Calculated properties

W2Ta3 (Fmmm) (on the lattice of W2Mo3) was studied in PBEsol (remark: without LO-TO splitting), where its highest phonon wavenumber at q = 0 (without LO–TO splitting) equals 227 cm⁻¹.